Calculated properties

DFT-PBEsol run on SnCdS3 [R32, No. 155], Bi-on-Sn substitution, 1 in 6 finished: substitutional energy = 0.97 eV
r2SCAN+rVV10 run on ZnPbO2 [P4mm, No. 99], nanosheet, 4 layers (remark: doubtful) finished: VBM depth below vacuum = 4.31 eV
DFT-PBEsol run on ZnMg2O3 [Immm, No. 71], (010) slab, 4.2 Å film finished: surface formation energy = 0.92 J m-2
DFT-PBE run on ε-FeSi [P213], neutral Si-on-Fe antisite, 32-atom cell, Si-rich (remark: doubtful: it includes the strain energy of another functional's geometry) finished: defect formation enthalpy ΔHf = 0.91 eV
DFT (LDA) run on ZrTiN2 [R-3m], (10-10) surface, 4.5 Å film finished: calculated energy gap = 0.00 eV
DFT-PBEsol run on CuSc [Cmcm], (010) surface, 9.9 Å film finished: mean nearest-neighbour (NN) spacing = 2.643 Å, slab thickness between the outermost nuclei = 7.584 Å, minimum interatomic distance = 2.619 Å
PET-OMat-S (machine-learned potential) run on Ni4MoV [C2/m, No. 12] finished: formation enthalpy = -0.16 eV per atom
DFT-PBE run on Al2In3P3As2 [R3m, No. 160], (11-20) slab, 4.1 Å film finished: CBM depth below vacuum = 3.61 eV
SevenNet-0 (machine-learned potential) run on ordered Mg0.2Zn0.8Te [Cm, No. 8], Sb-on-Te substitution (site 5 of 5), 1 in 15 finished: substitutional energy = 0.93 eV
DFT (LDA) run on A7 Sb, (0001) slab, 11.1 Å film (remark: doubtful: it includes the strain energy of another functional's geometry) finished: surface formation energy = 0.35 J m-2
DFT-PBE run on rock-salt BaS [Fm-3m, No. 225], Br-on-S substitution, 1 in 16 (remark: doubtful) finished: total spin magnetic moment of the cell = 0.000 μ_B, highest spin moment of any atom = 0.000 μ_B
HSEsol run on ordered Si0.5Ge0.5 [Cm, No. 8], (010) slab, 7.9 Å film, hydrogen-capped finished: CBM depth below vacuum = 3.27 eV
PW91 run on Mg3CaF8 [Pm-3m, No. 221] finished: atomic volume = 11.2 Å3/atom
PET-MAD-S 1.6 (machine-learned potential) run on ordered CdS0.5Se0.5 [P3m1, No. 156], (11-20) slab, 8.6 Å film finished: surface formation energy = 0.35 J m-2
DFT-PBE run on ScYN2 [C2/m, No. 12] finished: a-axis lattice constant = 11.06 Å, cell length b = 3.339 Å, lattice parameter c = 5.801 Å
PET-OMat-S (machine-learned potential) run on Pd2LaSb2 [P4/nmm, No. 129] finished: formation enthalpy = -0.89 eV per atom